Relaxed structures from a DFT study of the reaction GeH4(g) + Cl* → GeH3* + HCl(g) (exchange with a surface group; the two bonds swap partners) at a surface Ge atom on Cl-covered Ge(001)-2×1

They can include metastable forms and reference structures, such as a clean host or a free molecule. Learned potentials proposed many of the starting structures, and made any amorphous part.

A slab (Cl16Ge113H36), relaxed in r2SCAN+rVV10 with the first 64 atoms held:
165
Lattice="16.001 0 0 0 16.001 0 0 0 27.5" pbc="T T F"
H 2 0.829 6
H 6 0.829 6
H 10.001 0.829 6
H 14.001 0.829 6
H 2 3.171 6
H 6 3.171 6
H 10.001 3.171 6
H 14.001 3.171 6
H 2 4.829 6
H 6 4.829 6
H 10.001 4.829 6
H 14.001 4.829 6
H 2 7.171 6
H 6 7.171 6
H 10.001 7.171 6
H 14.001 7.171 6
H 2 8.83 6
H 6 8.83 6
H 10.001 8.83 6
H 14.001 8.83 6
H 2 11.172 6
H 6 11.172 6
H 10.001 11.172 6
H 14.001 11.172 6
H 2 12.83 6
H 6 12.83 6
H 10.001 12.83 6
H 14.001 12.83 6
H 2 15.172 6
H 6 15.172 6
H 10.001 15.172 6
H 14.001 15.172 6
Ge 2 2 7
Ge 6 2 7
Ge 10.001 2 7
Ge 14.001 2 7
Ge 2 6 7
Ge 6 6 7
Ge 10.001 6 7
Ge 14.001 6 7
Ge 2 10.001 7
Ge 6 10.001 7
Ge 10.001 10.001 7
Ge 14.001 10.001 7
Ge 2 14.001 7
Ge 6 14.001 7
Ge 10.001 14.001 7
Ge 14.001 14.001 7
Ge 0 2 8.414
Ge 4 2 8.414
Ge 8.001 2 8.414
Ge 12.001 2 8.414
Ge 0 6 8.414
Ge 4 6 8.414
Ge 8.001 6 8.414
Ge 12.001 6 8.414
Ge 0 10.001 8.414
Ge 4 10.001 8.414
Ge 8.001 10.001 8.414
Ge 12.001 10.001 8.414
Ge 0 14.001 8.414
Ge 4 14.001 8.414
Ge 8.001 14.001 8.414
Ge 12.001 14.001 8.414
Ge 4.027 0 9.823
Ge 7.973 0 9.823
Ge 12.028 0 9.823
Ge 15.974 0 9.823
Ge 4.027 4 9.823
Ge 7.973 4.001 9.823
Ge 12.028 4 9.823
Ge 15.973 4.001 9.823
Ge 4.027 8 9.823
Ge 7.973 8.001 9.823
Ge 12.028 8 9.823
Ge 15.973 8.001 9.823
Ge 4.027 12.001 9.823
Ge 7.973 12.001 9.823
Ge 12.028 12 9.823
Ge 15.973 12.001 9.823
Ge 2 0 11.16
Ge 10 -0.001 11.159
Ge 1.999 4 11.16
Ge 10 4 11.16
Ge 2 8.001 11.16
Ge 10.001 8 11.16
Ge 2 12.001 11.161
Ge 10.001 12.001 11.16
Ge 6 0 11.309
Ge 14.001 0 11.31
Ge 6 4 11.309
Ge 14 4.001 11.31
Ge 6 8.001 11.309
Ge 14.001 8 11.31
Ge 6 12.001 11.309
Ge 14.001 12 11.31
Ge 2 2 12.537
Ge 10.001 1.999 12.535
Ge 1.999 6 12.536
Ge 10.001 6 12.536
Ge 2 10 12.537
Ge 10.001 10.001 12.536
Ge 2 14.001 12.537
Ge 10 14.001 12.537
Ge 5.999 2 12.765
Ge 14.001 2 12.766
Ge 5.999 6 12.765
Ge 14 6 12.768
Ge 5.999 10.001 12.765
Ge 14 10 12.767
Ge 6 14.001 12.766
Ge 14.001 14 12.766
Ge 0.089 2 14.08
Ge 3.91 2 14.08
Ge 8.089 1.999 14.077
Ge 11.911 1.999 14.079
Ge 0.089 5.999 14.08
Ge 3.91 6 14.079
Ge 8.089 5.999 14.077
Ge 11.91 6.001 14.082
Ge 0.089 10 14.08
Ge 3.91 10.001 14.08
Ge 8.089 10.002 14.077
Ge 11.911 10 14.081
Ge 0.089 14 14.08
Ge 3.91 14.001 14.08
Ge 8.089 14.001 14.08
Ge 11.911 14.001 14.08
Ge 0.739 -0.001 15.335
Ge 3.261 0 15.335
Ge 8.739 0 15.335
Ge 11.261 0 15.335
Ge 0.739 3.999 15.337
Ge 3.261 4.001 15.336
Ge 8.738 3.998 15.332
Ge 11.26 3.999 15.335
Ge 0.739 7.999 15.336
Ge 3.261 8.001 15.335
Ge 8.737 8 15.33
Ge 11.258 8.001 15.338
Ge 0.738 12 15.336
Ge 3.26 12.001 15.336
Ge 8.74 12 15.335
Ge 11.261 12.001 15.336
Cl 7.992 4 17.349
Cl 7.987 8.007 17.347
Cl 0.001 0 17.354
Cl 4 0.001 17.355
Cl 8.002 0.002 17.355
Cl 11.998 -0.001 17.356
Cl 0.003 4.001 17.357
Cl 4 4.003 17.356
Cl 12.001 3.996 17.353
Cl 4.002 7.999 17.354
Cl 11.988 8.005 17.361
Cl 15.999 7.999 17.354
Cl 0.003 12 17.357
Cl 3.997 12.001 17.357
Cl 8.001 11.998 17.354
Cl 11.998 12.002 17.356
H 10.184 5.916 19.333
H 7.806 5.908 20.051
Ge 9.216 6.338 20.426
H 9.256 7.85 20.584
H 9.608 5.679 21.739

A slab (Cl15Ge113H35), relaxed in r2SCAN+rVV10 with the first 64 atoms held:
163
Lattice="16.001 0 0 0 16.001 0 0 0 27.5" pbc="T T F"
H 2 0.829 6
H 6 0.829 6
H 10.001 0.829 6
H 14.001 0.829 6
H 2 3.171 6
H 6 3.171 6
H 10.001 3.171 6
H 14.001 3.171 6
H 2 4.829 6
H 6 4.829 6
H 10.001 4.829 6
H 14.001 4.829 6
H 2 7.171 6
H 6 7.171 6
H 10.001 7.171 6
H 14.001 7.171 6
H 2 8.83 6
H 6 8.83 6
H 10.001 8.83 6
H 14.001 8.83 6
H 2 11.172 6
H 6 11.172 6
H 10.001 11.172 6
H 14.001 11.172 6
H 2 12.83 6
H 6 12.83 6
H 10.001 12.83 6
H 14.001 12.83 6
H 2 15.172 6
H 6 15.172 6
H 10.001 15.172 6
H 14.001 15.172 6
Ge 2 2 7
Ge 6 2 7
Ge 10.001 2 7
Ge 14.001 2 7
Ge 2 6 7
Ge 6 6 7
Ge 10.001 6 7
Ge 14.001 6 7
Ge 2 10.001 7
Ge 6 10.001 7
Ge 10.001 10.001 7
Ge 14.001 10.001 7
Ge 2 14.001 7
Ge 6 14.001 7
Ge 10.001 14.001 7
Ge 14.001 14.001 7
Ge 0 2 8.414
Ge 4 2 8.414
Ge 8.001 2 8.414
Ge 12.001 2 8.414
Ge 0 6 8.414
Ge 4 6 8.414
Ge 8.001 6 8.414
Ge 12.001 6 8.414
Ge 0 10.001 8.414
Ge 4 10.001 8.414
Ge 8.001 10.001 8.414
Ge 12.001 10.001 8.414
Ge 0 14.001 8.414
Ge 4 14.001 8.414
Ge 8.001 14.001 8.414
Ge 12.001 14.001 8.414
Ge 4.026 0 9.822
Ge 7.973 0 9.822
Ge 12.028 0 9.822
Ge 15.973 0 9.823
Ge 4.031 4.002 9.826
Ge 7.972 4 9.822
Ge 12.024 4.001 9.824
Ge 15.973 4 9.822
Ge 4.029 8 9.823
Ge 7.972 8.001 9.823
Ge 12.026 8 9.821
Ge 15.973 8.001 9.822
Ge 4.031 11.999 9.825
Ge 7.973 12.002 9.822
Ge 12.028 12.001 9.822
Ge 15.975 12.001 9.822
Ge 2 -0.001 11.16
Ge 10.002 0.001 11.158
Ge 2 3.999 11.158
Ge 9.995 4.003 11.163
Ge 2 8 11.158
Ge 10 7.999 11.159
Ge 2.002 12 11.159
Ge 10 12.002 11.157
Ge 5.998 0.001 11.307
Ge 14 -0.001 11.31
Ge 6.006 4.008 11.317
Ge 13.999 3.999 11.307
Ge 6 8 11.311
Ge 13.999 8.001 11.306
Ge 6.005 11.994 11.315
Ge 14.001 12.002 11.307
Ge 2 1.999 12.536
Ge 10.001 1.999 12.533
Ge 1.997 5.999 12.533
Ge 9.99 6.003 12.539
Ge 2.001 10 12.535
Ge 10.001 10.001 12.528
Ge 2 14 12.536
Ge 10.003 14.002 12.532
Ge 6 2 12.763
Ge 13.999 2 12.765
Ge 6.016 6.01 12.781
Ge 13.996 6 12.76
Ge 6.015 9.993 12.776
Ge 13.997 10.001 12.761
Ge 5.999 14.001 12.762
Ge 13.999 14 12.766
Ge 0.088 1.999 14.078
Ge 3.911 2.001 14.079
Ge 8.089 2.001 14.074
Ge 11.91 2.002 14.08
Ge 0.084 5.997 14.074
Ge 3.911 5.999 14.073
Ge 11.906 6.003 14.068
Ge 8.103 6.052 14.112
Ge 0.085 10.002 14.074
Ge 3.915 9.999 14.077
Ge 8.112 9.951 14.087
Ge 11.908 9.997 14.07
Ge 0.089 14 14.078
Ge 3.911 14 14.079
Ge 8.089 14.004 14.07
Ge 11.91 13.998 14.082
Ge 0.739 -0.001 15.333
Ge 3.26 0 15.333
Ge 8.74 0 15.332
Ge 11.261 0 15.333
Ge 0.736 4 15.333
Ge 3.259 4.002 15.332
Ge 8.731 4.011 15.316
Ge 11.255 4.005 15.328
Ge 0.727 7.999 15.327
Ge 3.246 7.998 15.32
Ge 11.224 7.999 15.307
Ge 0.737 11.999 15.333
Ge 3.259 11.998 15.332
Ge 8.728 11.988 15.301
Ge 11.25 11.994 15.327
Ge 8.717 8.011 15.466
Cl 7.984 3.985 17.342
Cl 12.053 7.981 17.308
Cl 7.962 11.99 17.322
Cl 0.001 -0.001 17.353
Cl 3.997 0 17.354
Cl 11.997 -0.001 17.355
Cl 3.997 4.004 17.354
Cl 11.98 4.009 17.355
Cl 15.999 4.001 17.354
Cl 0.01 8 17.354
Cl 3.956 7.978 17.358
Cl 3.996 11.989 17.355
Cl 11.961 11.982 17.36
Cl 15.999 11.998 17.353
Cl 8 15.996 17.352
Ge 8.212 8.169 17.842
H 6.762 8.588 18.001
H 9.166 9.225 18.372
H 8.489 6.808 18.453
